Calculated properties

Mo (space group Im-3m), (110) surface, 11.1 Å film; WC; mean density of states in a window of roughly ±0.2 eV centred on E_F 0.804 states/eV per atom
MoC, (11-20) film, about 7 Å thick, with P for the outermost C; LDA; work function φ 4.8 eV
wurtzite MgSe (11-20) (space group P63mc), 8.4 Å film; PBE; EA 3.8 eV
MgZn2O3 (space group P3m1), point defect V_O[0] (site 5 of 6), 36-atom cell, from the pure elements; PBE; formation enthalpy 5.2 eV
TeMoO6 (space group P4mm); LAK (remark: doubtful); harmonic average of the effective mass of holes over crystal directions 1.437 mₑ
ZnH2SeO5 (space group C2/c); PBE; crystallographic density D_x 3.688 g/cm3; mean nearest-neighbor separation 1.494 angstrom; a 7.045 angstrom; cell parameter along the b axis 8.243 angstrom; lattice constant c 7.768 angstrom; conventional unit-cell parameter β 115.4 °
GaAlAs2 (space group P3m1); r2SCAN; theoretical largest spacing between adjacent energy levels near the Fermi level 1.256 eV; theoretical occupied-unoccupied gap 1.256 eV
FeCoB (space group Fmmm); PBEsol; formation energy -0.3 eV atom⁻¹
cotunnite-type CaF2 (001), 10.4 Å film; PBEsol; E_vac − E_VBM 7.8 eV [measured: CaF2 (Fm-3m): ionisation energy 11.96 eV (printed as work function, Fermi energy plus half the gap)]
SnPbGeSiO8 (space group Pmmm); PBE (remark: doubtful: it includes the strain energy of another functional's geometry); formation energy -1.5 eV atom⁻¹
HfSeTe (space group P3m1), 2D slab, 1 layer; rev-vdW-DF2; mean density of states in a window of roughly ±0.2 eV centred on E_F 0.203 states/eV per atom
SnAs (space group I4/mmm); PBEsol+D3; mean density of states in a window of roughly ±0.4 eV centred on E_F 0.391 states/eV per atom
ZrS2 (space group P21/c), (001) surface, 9.3 Å film; PBE (remark: doubtful: it includes the strain energy of another functional's geometry); surface energy γ 0.8 J/m²
LiAuO (100) (space group I4/mmm), 4.6 Å film; rev-vdW-DF2; work function φ 5.6 eV
ZnTe (space group F-43m); PBE; theoretical bandgap 1.1 eV [measured: band gap 2.2 eV (cubic, 298 K)]
zircon-type ScPO4 (space group I41/amd); PBEsol; static dielectric constant κ 11
BiSbSe2Te (space group R3m), 2D slab, 1 layer; PBE+D3(BJ); mean nearest-neighbor separation 2.899 angstrom; thickness between the outermost atoms 7.254 angstrom; a 4.142 angstrom
Ge5Si3 (space group P1), point defect Ge_Si[0] (site 2 of 3), 32-atom cell, Si-rich; PBEsol; formation enthalpy 0.0 eV
NiTi (space group P21/m), Ag substituting for Ni, under -1.5% of biaxial strain in the (010) plane, 8.33% Ag; PBEsol; mean density of states in a window of roughly ±0.4 eV centred on E_F 0.999 states/eV per atom
SrCaSTe (11-20) (space group R3m), 6.6 Å film; PBE; EA 2.7 eV
Ta2WMoSi8 (space group Cmm2); PET-OMAD-S (machine-learned potential); Hill shear modulus 139.2 GPa; Hill-averaged Young's modulus 335.8 GPa; Poisson's ratio (Voigt–Reuss–Hill average) 0.206
rocksalt SrTe (110), 18.7 Å film; r2SCAN+D4 (remark: doubtful: it includes the strain energy of another functional's geometry); surface energy γ 0.7 J/m²
GeSi5 (space group P3m1); SCAN; theoretical largest spacing between adjacent energy levels near the Fermi level 0.849 eV; theoretical occupied-unoccupied gap 0.849 eV
ZrWMo2Se2Te6 (space group Pm); rev-vdW-DF2; mean density of states in a window of roughly ±0.4 eV centred on E_F 0.440 states/eV per atom; ΔH_mix relative to WMoSeTe3 (Pm) and ZrMoSeTe3 (Pm) 26.18 meV per atom